Compound, Space group, Case, Method, (S²σ/τ)_max at T = 300 K [×10¹⁰ W/(m K² s)], (S²σ/τ)_max at T = 600 K [×10¹⁰ W/(m K² s)], (S²σ/τ)_max at T = 900 K [×10¹⁰ W/(m K² s)]
Ba2ClP7, "P2_1/m, No. 11", electrons as charge carriers, r²SCAN with spin–orbit coupling, 6.7, 18, 27